yttrium-doped tetragonal ZrO2 (space group P42/nmc) with Y on 6.25% of its cation sites and compensating vacancies on 1.56% of its O sites, in-plane lattice fixed to the polar phase's (001) plane at 0% biaxial strain, most stable orientation of this phase, one Zr30Y2O63 special quasirandom structure | DFT-LDA (remark: not checked against measurements) | ε∞ (mean): 5.46
Mg+Nb co-substituted ZrO2 with the tetragonal P42/nmc structure (cation-site fractions: 3.12% Mg, 6.25% Nb), no applied stress, one SQS realization with cell contents Zr29Nb2MgO64 | DFT (PBEsol) (remark: not checked against measurements) | ε∞ (mean): 5.60
In+Ta co-substituted ZrO2 with the tetragonal P42/nmc structure (cation-site fractions: 3.12% In, 3.12% Ta), no applied stress, one SQS realization with cell contents Zr30InTaO64 | HSE06 hybrid DFT (remark: not checked against measurements) | ε∞ (mean): 4.73
tetragonal (P42/nmc) Hf0.5Zr0.5O2 doped with 18.8 at.% Ce (cation basis), no applied stress, one SQS realization with cell contents Hf13Zr13Ce6O64 | r2SCAN+rVV10 (remark: not checked against measurements; the tetragonal cell is distorted, and is tetragonal only on average) | ε∞ (mean): 5.35
Al+W co-substituted ZrO2 with the tetragonal P42/nmc structure (cation-site fractions: 6.25% Al, 3.12% W), no applied stress, one SQS realization with cell contents Zr29Al2WO64 | r2SCAN+rVV10 (remark: not checked against measurements; the tetragonal cell is distorted, and is tetragonal only on average) | ε∞ (mean): 4.99
HfO2 (polar orthorhombic, No. 29) doped with Lu and Ta on 12.5% and 12.5% of the cation sites respectively, no applied stress, one SQS realization with cell contents Hf24Lu4Ta4O64 | DFT-LDA (remark: not checked against measurements) | ε∞ (mean): 5.24
oxygen-deficient monoclinic ZrO2 (P21/c) with Al at a cation fraction of 12.5%, compensating vacancies at 3.12% of the oxygen positions and plane-by-plane dopant filling of contiguous cation planes normal to the polar cell's b axis, Zr28Al4O62 cell at its equilibrium lattice parameters | HSE06 hybrid DFT (remark: not checked against measurements) | ε∞ (mean): 4.28
zinc-doped tetragonal ZrO2 (space group P42/nmc) with Zn on 3.12% of its cation sites and compensating vacancies on 1.56% of its O sites, in-plane lattice fixed to the polar phase's (001) plane at -2% biaxial strain, most stable orientation of this phase, one Zr31ZnO63 special quasirandom structure | DFT-LDA (remark: not checked against measurements) | ε∞ (mean): 5.54
tetragonal (P42/nmc) HfO2 doped with 3.12 at.% C (cation basis), no applied stress, one SQS realization with cell contents Hf31CO64 | r2SCAN+rVV10 (remark: not checked against measurements; the tetragonal cell is distorted, and is tetragonal only on average) | ε∞ (mean): 4.66
La+P co-substituted Hf0.5Zr0.5O2 with the tetragonal P42/nmc structure (cation-site fractions: 6.25% La, 6.25% P), no applied stress, one SQS realization with cell contents Hf14Zr14La2P2O64 | r2SCAN meta-GGA (remark: not checked against measurements; the tetragonal cell is distorted, and is tetragonal only on average; the cell is held, and may deform if free) | ε∞ (mean): 4.72
HfO2 (polar orthorhombic, No. 29) doped with Lu and Ta on 6.25% and 6.25% of the cation sites respectively, no applied stress, one SQS realization with cell contents Hf28Lu2Ta2O64 | r2SCAN+rVV10 (remark: not checked against measurements) | ε∞ (mean): 4.77
N-doped tetragonal (P42/nmc) Hf0.5Zr0.5O2 with N on 9.38% of anion sites and charge-compensating O vacancies on 4.69% of O sites, no applied stress, one SQS realization with cell contents Hf16Zr16O55N6 | HSE06 hybrid DFT (remark: not checked against measurements) | ε∞ (mean): 4.85
polar orthorhombic (space group No. 29) HfO2 co-substituted with Al (6.25% of cation sites) and Sc (6.25% of cation sites) plus compensating O-site vacancies (3.12% of O sites), no applied stress, one SQS realization with cell contents Hf28Al2Sc2O62 | DFT (PBEsol) (remark: not checked against measurements) | ε∞ (mean): 4.98
La,F-codoped polar orthorhombic ZrO2 (Pca2₁) with La on 3.12% of cation sites and F on 1.56% of anion sites, no applied stress, one SQS realization with cell contents Zr31LaO63F | r2SCAN meta-GGA (remark: not checked against measurements) | ε∞ (mean): 4.99
Tb-doped polar orthorhombic ZrO2 (Pca2₁) with Tb on 6.25% of cation sites and charge-compensating vacancies on 1.56% of O sites, no applied stress, one SQS realization with cell contents Zr30Tb2O63 | HSE06 hybrid DFT (remark: not checked against measurements) | ε∞ (mean): 4.61
polar o-Hf0.25Zr0.75O2 with 6.25% of the cations replaced by Ce, no applied stress, one SQS realization with cell contents Zr23Hf7Ce2O64 | DFT-LDA (remark: not checked against measurements) | ε∞ (mean): 5.58